Computed values

LAK ΔSCF on r²SCAN geometries predicts that a Ga atom (neighbours O at 1.91, 1.92, 1.94 and 2.02 Å; H at 1.60 Å; nearest metal Ga at 2.93 Å; 1.6 Å from the defect) at an O vacancy holding one H (charge -1; as H on metal; the missing O was bonded to 1 In and 2 Ga; nearest metals Ga at 1.7 Å, Ga at 2.1 Å, Ga at 2.5 Å, In at 3.2 Å and In at 3.4 Å) in amorphous In-Ga-Zn oxide (In:Ga:Zn = 1:2:1) (remark: not checked against measurements; a learned potential made the glass; metals trap two of the electrons, and in HSE06 such forms are almost never as stable as charge +1; includes a lasting rearrangement of the glass; without the cell's charged background, about 0.2 eV higher per unit of positive charge) has a Ga 2p core-level binding energy shift relative to the Ga average in the defect-free film of -0.41 eV. r²SCAN ΔSCF gives a Ga atom (neighbours O at 1.81, 1.82, 1.84 and 1.89 Å; nearest metal Zn at 3.03 Å) in a-Ga-Zn-O (cation ratio Ga:Zn = 1:1) (defect-free, quenched sample 8) (remark: not checked against measurements; a learned potential made the glass) a Ga 2p core-level binding energy shift relative to the Ga average in the defect-free film of 0.34 eV. r²SCAN ΔSCF predicts that a Ga atom (neighbours O at 1.81, 1.84, 1.87 and 1.88 Å; nearest metal Zn at 2.68 Å) in amorphous Ga-Zn oxide (Ga:Zn = 1:2) (defect-free, quenched sample 6) (remark: not checked against measurements; a learned potential made the glass) has a Ga 2p core-level binding energy shift relative to the Ga average in the defect-free film of 0.13 eV. HSE06 ΔSCF predicts that a Ga atom (bonded to 5 O at 1.86 to 2.00 Å; 2.7 Å from the defect's centre; 0.8 Å into the amorphous InGaZnO4 from the interface) at an O vacancy with added S (charge +6; 2.3 Å into the amorphous InGaZnO4 from the interface) in a stack of amorphous InGaZnO4 capped with amorphous Al2O3 (remark: atoms' shifts narrowly missed their lab check; one small model of the interface; includes a wider rearrangement of the stack; an unsure alignment; atoms move off their sites; the passivant doesn't stay bonded at the defect) has a Ga 2p BE shift (reference: mean peak position inside the amorphous InGaZnO4, defect absent) of 1.13 eV.